BEEF-vdW, on RPBE's structures gives the (001) surface of Ba2PdHO2 (Immm) an energy of adsorption Ead of oxygen at the BEEF-vdW level of 2.13 eV.
r²SCAN predicts that tetragonal Fe₂Ni₃Al (P4/mmm) has a shear elastic modulus of 83 GPa and a Young's modulus of elasticity of 217 GPa.